Computed values

With DFT-r2SCAN, we obtain for ZrO2 (Pca21) (-1% biaxial strain in the (010) plane) a lowest zone-center optical phonon frequency (negative if imaginary) of 123.9 cm-1, an ε∞ (isotropic average) of 5.051 and a directionally averaged long-wavelength refractive index of 2.247. When unstrained ZrO2 (phase not stated) is measured, the electronic permittivity is 4.8 (from refractive index squared) and the refractive index is 2.13.
Calculations on ordered Ta1.5Nb1.5Pt (R32) with SevenNet-0 (machine-learned potential) yield a lowest zone-center optical phonon frequency (negative if imaginary) of 68.25 cm-1.
Calculations on lead monotelluride (PbTe) (P42/mnm) (fixed HgTe cell) with DFT-PBEsol yield a lowest zone-center optical phonon frequency (negative if imaginary) of -54.64 cm-1.
Calculations on HgNi (Pm-3m) (under biaxial strain of -0.75% in the (001) plane) with HISS yield a lowest zone-center optical phonon frequency (negative if imaginary) of 182.5 cm-1.
Calculations on ordered CdSe0.6Te0.4 (Imm2) ((010) biaxial strain, ε∥ = +1.6%, ε⊥ = 0) with DFT-PBEsol yield a lowest zone-center optical phonon frequency (negative if imaginary) of 31.22 cm-1.
Calculations on V2Al3 (C2/m) with SevenNet-l3i5 (machine-learned potential) (remark: doubtful: it relaxed to a cell whose proportions differ from the given one's by over 8%) yield a lowest zone-center optical phonon frequency (negative if imaginary) of 170.1 cm-1.
With PET-OMat-S (machine-learned potential), we obtain for TiPdCuIn (F-43m) a lowest zone-center optical phonon frequency (negative if imaginary) of 108.3 cm-1.
With rVV10, we obtain for ordered In0.25Al0.25Ga0.5Te0.25Se0.75 (Cm) (under biaxial strain of -0.8% in the (100) plane) a lowest zone-center optical phonon frequency (negative if imaginary) of 44.07 cm-1.
With DFT-HSE06, we obtain for TaRu3 (P63/mmc) a lowest zone-center optical phonon frequency (negative if imaginary) of 67.62 cm-1.
Calculations on KRb2F3 (I4/mmm) with DFT-PBEsol yield a lowest zone-center optical phonon frequency (negative if imaginary) of -121.8 cm-1, an ε∞ (isotropic average) of 1.859, a directionally averaged long-wavelength refractive index of 1.363 and a refractive index difference ne − no of -0.022.
Calculations on Cu5Ni (P4/mmm) with SevenNet-0 (machine-learned potential) yield a lowest zone-center optical phonon frequency (negative if imaginary) of 76.27 cm-1.
Calculations on SrYPt2 (Amm2) with DFT-PBEsol yield a lowest zone-center optical phonon frequency (negative if imaginary) of 67.49 cm-1, an electron-phonon interaction constant lambda of 0.203 and a conduction-electron mean free path at room temperature of 12.22 nm.
With PET-MAD-S 1.6 (machine-learned potential), we obtain for KPN2 (Fd-3m) a lowest zone-center optical phonon frequency (negative if imaginary) of -192.3 cm-1.
With DFT-HSE06, we obtain for Pd9Al2Cd (P-3m1) a lowest zone-center optical phonon frequency (negative if imaginary) of -38.19 cm-1.
With DFT-HSE06, we obtain for CaMg5As4 (P-3m1) ((10-10) biaxial strain, ε∥ = -4.5%, ε⊥ = 0) a lowest zone-center optical phonon frequency (negative if imaginary) of 76.97 cm-1.
Calculations on CuSbN2 (I-42d) with GAM yield a lowest zone-center optical phonon frequency (negative if imaginary) of 73.01 cm-1.
Calculations on Hf2V3Pt (R-3m) (+1.5% [0001] uniaxial strain, lateral dimensions fixed) with DFT-r2SCAN yield a lowest zone-center optical phonon frequency (negative if imaginary) of 107.2 cm-1.
With PET-OMat-S (machine-learned potential), we obtain for TiMoSiC3 (P3m1) a lowest zone-center optical phonon frequency (negative if imaginary) of 56.27 cm-1.
Calculations on CdGeN2 (R-3m) with DFT (LDA) yield a lowest zone-center optical phonon frequency (negative if imaginary) of 71.73 cm-1.
Calculations on ZrAgGa2 (P4/mmm) (+1.5% biaxial strain in the (001) plane) with DFT-HSE06 yield a lowest zone-center optical phonon frequency (negative if imaginary) of 94.35 cm-1.
With DFT-r2SCAN, we obtain for ordered Sn0.375Ge0.625 (R3m) (remark: metallic, and in good metals electrons carry most of the heat; the lattice part leaves out scattering by electrons, so may be too high) a lowest zone-center optical phonon frequency (negative if imaginary) of 34.25 cm-1, a direction-averaged lattice contribution to the thermal conductivity at room temperature of 12.42 W/m·K, a lattice contribution to the thermal conductivity normal to the c axis at room temperature of 14.46 W/m·K, a c-axis phonon thermal conductivity κph at room temperature of 8.336 W/m·K and a direction-averaged lattice contribution to the thermal conductivity at room temperature with every element isotopically pure of 13.35 W/m·K.
Calculations on gamma-titanium monoaluminide with WC yield a lowest zone-center optical phonon frequency (negative if imaginary) of 268.9 cm-1.
Calculations on ordered Al2S2Te0.5Se0.5 (Cm) (under biaxial strain of -3% in the (100) plane) with HSE06+D3(BJ) yield a lowest zone-center optical phonon frequency (negative if imaginary) of 55.58 cm-1.
Calculations on ZnCd4S2Se3 (R3m) (-1% biaxial strain in the (0001) plane) with Stillinger-Weber (force field) yield a lowest zone-center optical phonon frequency (negative if imaginary) of 43.92 cm-1.
With DFT-PBEsol, we obtain for ordered TiPdZnIn0.5Al0.5 (P-4m2) a lowest zone-center optical phonon frequency (negative if imaginary) of 26.57 cm-1.
Calculations on ZrV2CuN (P4/mmm) with PET-OMAD-S (machine-learned potential) yield a lowest zone-center optical phonon frequency (negative if imaginary) of 123.6 cm-1.
Calculations on Cs3Au2Br (Immm) with DFT-HSE06 yield a lowest zone-center optical phonon frequency (negative if imaginary) of 26.34 cm-1.
Calculations on hexagonal Al4SiC4 (under biaxial strain of +0.75% in the (0001) plane) with PET-OMAD-S (machine-learned potential) yield a lowest zone-center optical phonon frequency (negative if imaginary) of 79.35 cm-1.
Calculations on CuIn3Sb2Te2 (P-4m2) (-2% uniaxial strain along [100]) with DFT-PBEsol yield a lowest zone-center optical phonon frequency (negative if imaginary) of 31.85 cm-1.
With PET-OMAD-S (machine-learned potential), we obtain for Al7P2As5 (R3m) a lowest zone-center optical phonon frequency (negative if imaginary) of 39.62 cm-1, a direction-averaged lattice contribution to the thermal conductivity at room temperature of 41.55 W/m·K, a lattice contribution to the thermal conductivity normal to the c axis at room temperature of 45.64 W/m·K, a c-axis phonon thermal conductivity κph at room temperature of 33.37 W/m·K and a direction-averaged lattice contribution to the thermal conductivity at room temperature with every element isotopically pure of 41.55 W/m·K.
With rVV10, we obtain for ZrSn2Se6 (R-3) a lowest zone-center optical phonon frequency (negative if imaginary) of -26.35 cm-1.
Calculations on LiLuNiSn (F-43m) with DFT-r2SCAN yield a lowest zone-center optical phonon frequency (negative if imaginary) of 148.0 cm-1.